transition-state theory on r2SCAN+rVV10 run on a single Ta adatom on Au(111) (remark: this method missed its lab check on barriers; the adatom is metastable, as it's lower once it enters or rearranges the surface; the prefactor is assumed, and may be tenfold off; only a scale, as the barrier is under 3 kT) finished: Γ_ex per path for adatom exchange with a surface atom at 250 °C = 9.7e+11 s⁻¹, Γ_ex per path for adatom exchange with a surface atom at 400 °C = 2.1e+12 s⁻¹
transition-state theory on PBEsol with r2SCAN+rVV10's prefactor run on Ag adatom on Ag(110) (remark: the same calculation in r2SCAN+rVV10 missed its lab check on barriers; the prefactor is assumed, and may be tenfold off) finished: Γ_ex per path for adatom exchange with a surface atom at 25 °C = 2.6e+06 s⁻¹, Γ_ex per path for adatom exchange with a surface atom at 100 °C = 3.8e+07 s⁻¹, Γ_ex per path for adatom exchange with a surface atom at 250 °C = 8.2e+08 s⁻¹, Γ_ex per path for adatom exchange with a surface atom at 400 °C = 4.5e+09 s⁻¹
transition-state theory on r2SCAN+rVV10 with PBEsol's prefactor run on nickel adatom on iridium (110) (remark: this method missed its lab check on barriers; the program warned about an electronic state; the slab's magnetism may be an artefact; the prefactor is assumed, and may be tenfold off) finished: Γ_ex per path for adatom exchange with a surface atom at 25 °C = 4.7e-09 s⁻¹, Γ_ex per path for adatom exchange with a surface atom at 100 °C = 6.5e-05 s⁻¹, Γ_ex per path for adatom exchange with a surface atom at 250 °C = 3.4 s⁻¹, Γ_ex per path for adatom exchange with a surface atom at 400 °C = 1400 s⁻¹
transition-state theory on PBEsol with r2SCAN+rVV10's prefactor run on adsorbed Ta monomer on Al(111) stretched biaxially by 1.5% (remark: not checked against measurements; the adatom is metastable, as it's lower once it enters or rearranges the surface; the prefactor is assumed, and may be tenfold off) finished: Γ_ex per path for adatom exchange with a surface atom at 25 °C = 2.4e+10 s⁻¹, Γ_ex per path for adatom exchange with a surface atom at 100 °C = 5.9e+10 s⁻¹
transition-state theory on PBEsol with r2SCAN+rVV10's prefactor run on single nickel adatom on copper (110) subjected to 3% in-plane biaxial compression (remark: not checked against measurements; the prefactor is assumed, and may be tenfold off) finished: Γ_ex per path for adatom exchange with a surface atom at 25 °C = 1.2e+09 s⁻¹, Γ_ex per path for adatom exchange with a surface atom at 100 °C = 6.7e+09 s⁻¹, Γ_ex per path for adatom exchange with a surface atom at 250 °C = 4.6e+10 s⁻¹, Γ_ex per path for adatom exchange with a surface atom at 400 °C = 1.3e+11 s⁻¹
transition-state theory on PBEsol with r2SCAN+rVV10's prefactor run on Cu/Cu(1 ML)/Pt(111) with the overlayer pseudomorphic, single adatom (remark: not checked against measurements; the added element's arrangement is assumed; the prefactor is assumed, and may be tenfold off) finished: Γ_ex per path for adatom exchange with a surface atom at 25 °C = 2.3e+07 s⁻¹, Γ_ex per path for adatom exchange with a surface atom at 100 °C = 2.4e+08 s⁻¹, Γ_ex per path for adatom exchange with a surface atom at 250 °C = 3.4e+09 s⁻¹, Γ_ex per path for adatom exchange with a surface atom at 400 °C = 1.5e+10 s⁻¹
transition-state theory on RPBE with r2SCAN+rVV10's prefactor run on platinum adatom on tungsten (100) (remark: the same calculation in r2SCAN+rVV10 missed its lab check on barriers; the prefactor is assumed, and may be tenfold off) finished: Γ_ex per path for adatom exchange with a surface atom at 25 °C = 5.6e-10 s⁻¹, Γ_ex per path for adatom exchange with a surface atom at 100 °C = 1.1e-05 s⁻¹, Γ_ex per path for adatom exchange with a surface atom at 250 °C = 0.93 s⁻¹, Γ_ex per path for adatom exchange with a surface atom at 400 °C = 490 s⁻¹
transition-state theory on RPBE with PBEsol's prefactor run on Rh adatom on a pseudomorphic monolayer of Co on Rh(111) (remark: not checked against measurements; it's partly embedded in the top layer; the added element's arrangement is assumed; the prefactor is assumed, and may be tenfold off) finished: Γ_ex per path for adatom exchange with a surface atom at 25 °C = 6.3 s⁻¹, Γ_ex per path for adatom exchange with a surface atom at 100 °C = 1500 s⁻¹, Γ_ex per path for adatom exchange with a surface atom at 250 °C = 730000 s⁻¹, Γ_ex per path for adatom exchange with a surface atom at 400 °C = 2.3e+07 s⁻¹
transition-state theory on r2SCAN+rVV10 with PBEsol's prefactor run on aluminum adatom on palladium (100) (remark: this method missed its lab check on barriers; the slab's magnetism may be an artefact; the prefactor is assumed, and may be tenfold off) finished: Γ_ex per path for adatom exchange with a surface atom at 25 °C = 580 s⁻¹, Γ_ex per path for adatom exchange with a surface atom at 100 °C = 64000 s⁻¹, Γ_ex per path for adatom exchange with a surface atom at 250 °C = 1.3e+07 s⁻¹, Γ_ex per path for adatom exchange with a surface atom at 400 °C = 2.6e+08 s⁻¹
transition-state theory on PBEsol with r2SCAN+rVV10's prefactor run on Co adatom on pseudomorphic 2 ML Pd/Mo(110) (remark: not checked against measurements; probably depends on the cell's size; the added element's arrangement is assumed; the prefactor is assumed, and may be tenfold off) finished: Γ_ex per path for adatom exchange with a surface atom at 25 °C = 5300 s⁻¹, Γ_ex per path for adatom exchange with a surface atom at 100 °C = 320000 s⁻¹, Γ_ex per path for adatom exchange with a surface atom at 250 °C = 3.4e+07 s⁻¹, Γ_ex per path for adatom exchange with a surface atom at 400 °C = 4.5e+08 s⁻¹